ωB97M-V//PBE0-D3(BJ) gives the gas-phase reaction GeCl3(NEtMe) → GeCl3(NHMe) + C2H4 (remark: not checked against measurements) an activation enthalpy at 298 K (one step) of 302.1 kJ/mol, a Gibbs energy of activation at 298 K and 1 bar (one step) of 302 kJ/mol, a Gibbs energy of activation at 500 K and 1 bar (one step) of 302 kJ/mol and a Gibbs energy of activation at 700 K and 1 bar (one step) of 302 kJ/mol.
PW6B95-D3(BJ)//ωB97X-D3(BJ) predicts that the gas-phase reaction Hf(CH3)2Cp2 + cyclo[OSiH2OSiH2OSiH2] → Hf(OSiH2OSiH2OSiH2CH3)(CH3)Cp2 (second reactant: a molecular model of a siloxane ring of three Si; surface modeled: silica) (remark: not checked against measurements) has an activation enthalpy at 298 K (from separated reactants, singlet path) of 53.3 kJ/mol.
PBE0-D3(BJ) predicts that the gas-phase reaction Te(OMe)2 → TeH(OMe) + HCHO (remark: not checked against measurements) has an activation enthalpy at 298 K (one step) of 170.2 kJ/mol and an activation entropy at 298 K and 1 bar (one step) of -9 J/(mol K).
PBE0-D3(BJ) gives the gas-phase reaction TiEt4 + NH3 → TiEt3(NH2) + C2H6 (remark: not checked against measurements; the barrier from the reactants' complex may be much higher) an activation enthalpy at 298 K (one step, from separated reactants) of 37.0 kJ/mol and an activation entropy at 298 K and 1 bar (one step, from separated reactants) of -182 J/(mol K).
PBE0-D3(BJ) predicts that the gas-phase reaction Ti(C5Me5)(OMe)3 + H2O → Ti(OH)(OMe)3 + C5Me5H (remark: not checked against measurements; the barrier from the reactants' complex may be much higher) has an activation enthalpy at 298 K (one step, from separated reactants) of 104.1 kJ/mol and an activation entropy at 298 K and 1 bar (one step, from separated reactants) of -155 J/(mol K).
CCSD(T)//PBE0-D3(BJ) gives the gas-phase reaction SiCl(CH3)3 → Si(CH2)(CH3)2 + HCl (remark: the same calculation in ωB97M-V missed its lab check on main-group barriers; the saddle lies below the separated products) an activation enthalpy at 298 K (one step) of 313.4 kJ/mol.
ωB97M-V//ωB97X-D3(BJ) predicts that the gas-phase formation of Nb(SiCl$_{3}$)F$_{4}$ and HF from NbF$_{5}$ and SiHCl$_{3}$ by silylation (remark: not checked against measurements) has an activation enthalpy at 298 K (from separated reactants, singlet path) of 172.0 kJ/mol.
r2SCAN-D4//ωB97X-D3(BJ) gives the gas-phase reaction Ru(C2H5)Cp(CO)2 + cyclo[NHSiH2NHSiH2] → Ru(cyclo[NSiH2NHSiH2])Cp(CO)2 + C2H6 (second reactant: a molecular model of a silazane ring of two Si; surface modeled: silicon nitride) (remark: not checked against measurements; a structure keeps a stray imaginary mode) an activation enthalpy at 298 K (from separated reactants, singlet path) of 191.2 kJ/mol.
PBE0-D3(BJ) predicts that the gas-phase reaction SiMe3(NHEt) → SiMe3(NH2) + C2H4 (remark: not checked against measurements) has an activation enthalpy at 298 K (one step) of 277.9 kJ/mol and an activation entropy at 298 K and 1 bar (one step) of -6 J/(mol K).
r2SCAN-D4//ωB97X-D3(BJ) predicts that the gas-phase reaction Ru(dmbd)(CO)2 + C6H5OH → RuH(OC6H5)(dmbd)(CO)2 (second reactant: a molecular model of a phenolic hydroxyl; surface modeled: an oxidised carbon mask, or a resist; dmbd: 2,3-dimethylbutadiene) (remark: not checked against measurements; part of the path wasn't followed, so the barrier may be higher) has an activation enthalpy at 298 K (from separated reactants, singlet path) of 59.8 kJ/mol.
ωB97M-V//ωB97X-D3(BJ) predicts that the gas-phase addition pathway from MoO$_{2}$Br$_{2}$ + SiH$_{2}$Cl$_{2}$ to MoO(SiH$_{2}$ClO)Br$_{2}$Cl (remark: not checked against measurements) has an activation enthalpy at 298 K (from separated reactants, singlet path) of 77.3 kJ/mol.
r2SCAN-D4//PBE0-D3(BJ) predicts that the gas-phase reaction SiF3(NEt2) → SiHF3 + EtN=CHMe (remark: not checked against measurements) has an activation enthalpy at 298 K (one step) of 275.4 kJ/mol.